SrPbSO6 (space group P312) by r²SCAN => calculated electronic band gap 2.0 eV
Hg3GeSe4 (space group C2) by HSE06+D3(BJ) => calculated electronic band gap 2.1 eV
LuAs2O4Cl (space group P4/mmm) by r²SCAN => calculated electronic band gap 0.8 eV
Ca2HgZnS4 (space group R3m) by GW (G0W0@HSE06) => calculated electronic band gap 2.4 eV